Simulation summary

gaseous Sn(allyl)Me3, name: (allyl)trimethyltin by ωB97M-V without VV10//ωB97X-D3(BJ) → molecular dipole moment 0.80 D
Zr_Mo–H_ad complex in free-standing monolayer 2H-MoS₂ by rev-vdW-DF2 (remark: the same atoms are lower as another defect; a lower bound, as the guest's own compounds aren't counted; not checked against measurements) → Mo-rich formation energy of the neutral defect, with Zr and H chemical potentials set by hcp Zr and gaseous H₂ 0.00 eV, S-rich formation energy of the neutral defect, with Zr and H chemical potentials set by hcp Zr and gaseous H₂ -2.67 eV
Si(100)-(2×1), with one H on each dimer atom versus amorphous SiO2 with 4.1 OH per nm², initial uptake of bis(2,4-dimethylpentadienyl)ruthenium with no inhibitor, precursor at 10 Pa by transition-state theory on r²SCAN+rVV10 (no better than guessing on published processes) (remark: this method missed its lab check on sticking probabilities; first steps on ideal surfaces, not a film's selectivity; one patch of a glass that a learned potential made; the slab has a lower form; this approach missed its lab check on selectivity; uptake on H-terminated Si may be too low; uptake on SiO2 is rough) → log10 of the ratio of the uptake rate on H-terminated Si to that on SiO₂ at 150 °C -8.6, log10 of the ratio of the uptake rate on H-terminated Si to that on SiO₂ at 250 °C -8.4, log10 of the ratio of the uptake rate on H-terminated Si to that on SiO₂ at 350 °C -7.5
RuAl (Pm3̄m, No. 221), freestanding [100]-oriented nanowire, 1.17 nm in diameter,, periodic Al₁₂Ru₁₂ cell of 24 atoms, current parallel to the wire, at 300 K by PBEsol on rescaled r²SCAN geometries (remark: not checked against measurements; functionals differ widely on its moments) → ballistic Landauer conductance 14.7 G₀, Sharvin conductance per unit cross section GSh/A 1.07 ×10¹⁵ S/m², ratio of ballistic conductance per cross-sectional area to that of the bulk 0.838, conductivity normalised by its bulk value at the same constant τ 0.589
CN adlayer on the Ni-terminated δ-Ni₂Si(100) surface (lattice parameters b < a < c), cell cross-section 1.05 nm^2 by RPBE//rev-vdW-DF2 (remark: not checked against measurements) → ΔEf per adsorbate at θ = 1.0 nm⁻² (ref. CH₄(g), NH₃(g), H₂(g)) 2.44 eV, ΔEf per adsorbate at θ = 1.9 nm⁻² (ref. CH₄(g), NH₃(g), H₂(g)) 2.48 eV, ΔEf per adsorbate at θ = 2.9 nm⁻² (ref. CH₄(g), NH₃(g), H₂(g)) 2.74 eV, ΔEf per adsorbate at θ = 3.8 nm⁻² (ref. CH₄(g), NH₃(g), H₂(g)) 2.89 eV, ΔEf per adsorbate at θ = 4.8 nm⁻² (ref. CH₄(g), NH₃(g), H₂(g)) 2.96 eV, ΔEf per adsorbate at θ = 5.7 nm⁻² (ref. CH₄(g), NH₃(g), H₂(g)) 3.05 eV
6-atom Ag cluster on the Ti(0001) surface, putative global minimum, unreacted with the surface by DFT (PBEsol) (remark: the same calculation in r2SCAN+rVV10 missed its lab check; a larger cell may hold a lower, longer shape; the program warned about an electronic state; the slab's magnetism may be an artefact) → island binding energy per atom with respect to well-separated adatoms (> 0 if bound) 0.11 eV, E_detach (one atom to an isolated adatom) 0.20 eV, energy per metal atom referenced to the bulk phase of the metal -0.31 eV, cluster binding energy per atom with respect to atoms in vacuum (> 0 if bound) 3.40 eV, reaction energy for dissociation into adsorbed fragments of 4 and 2 atoms 0.25 eV, reaction energy for dissociation into adsorbed fragments of 3 and 3 atoms 0.21 eV
alpha-quartz SiO₂ (P3₂21, No. 154), carbon–phosphorus complex (C_O–P_Si), charge +1, spin 1, about C1 symmetry, nucleus: Si with 3 O at 1.60 to 1.61 Å and 1 C at 1.82 Å, 1.82 Å from the atom with the most spin by r²SCAN on HSE06 geometries (remark: the isotropic part lacks core polarization) → isotropic part of the ²⁹Si hyperfine tensor 35.7 MHz, axial spin-dipolar term b of the ²⁹Si A-tensor (A∥ = a_iso + 2b) 1.56 MHz
low-density a-InGaZnO₄ model with ρ = 5.53 g·cm⁻³, O atom (neighbours Ga at 1.94 Å (which has 4 O), Ga at 1.98 Å (4 O), Zn at 2.03 Å (4 O), In at 2.32 Å (4 O); 3.52 Å from the defect) at an O vacancy holding one H (charge 0; as H on metal; the missing O was bonded to 1 In and 2 Ga; nearest metals Ga at 1.7 Å, In at 2.3 Å, Ga at 2.5 Å, Ga at 3.5 Å and Zn at 3.6 Å) by HSE06 on r²SCAN geometries (remark: not checked against measurements; a learned potential made the glass; it may ionize in a larger cell; this form is never the stable one in HSE06) → oxygen-17 isotropic hyperfine coupling (HFC) -114 MHz, principal ¹⁷O hyperfine coupling constant of smallest magnitude -102 MHz, oxygen-17 principal hyperfine parameter A of intermediate magnitude -102 MHz, largest-magnitude principal value of the ¹⁷O hyperfine tensor -139 MHz
gas-phase ion-pair formation e⁻ + SiCpCl → SiCp⁺ + Cl⁻ + e⁻ by B2GP-PLYP-D3(BJ)//ωB97X-D3(BJ) (remark: not checked against measurements) → thermochemical reaction threshold ΔE(0 K) 5.93 eV
perovskite (SrTiO₃)_8 cell with La occupying 2 of the Sr positions and 1 more left vacant, most stable configuration found, fully relaxed, P4̄m2 symmetry, pseudocubic a ≤ b ≤ c by DFT (PBEsol) (remark: the same calculation in PBEsol on the r2SCAN+rVV10 structure missed its lab check) → optical dielectric constant along the a axis 6.33, ε∞ along b 6.33, ε∞ (E ∥ c) 6.39
cleavage of one I atom from adsorbed TiNI to form TiN* and I* on the N/Ti termination of TiN(100) by harmonic transition-state theory on r²SCAN+rVV10//rev-vdW-DF2 (remark: the same calculation in rev-vdW-DF2 missed its lab check on barriers; no saddle was found on the path) → log10 of the forward rate coefficient in s⁻¹ at 200 °C 0.0, log10 of the forward rate coefficient in s⁻¹ at 300 °C 2.4, log10 of the forward rate coefficient in s⁻¹ at 400 °C 4.1, common logarithm of the rate constant of the back reaction in s⁻¹ per site, at 300 °C and unit coverages 12.2
B-Ta2O5 (C2/c), Pb on Ta's site by r²SCAN with HSE06 band edges + a polaron self-interaction correction (remark: spin-orbit coupling matters here, and is left out; a charge may not be stable; the host's gap is unsure; the carriers probably lie mostly on the host's atoms; this method missed its lab check) → (0/-1) level relative to the valence band maximum 0.96 eV, (0/-1) level's depth below the conduction band minimum 3.78 eV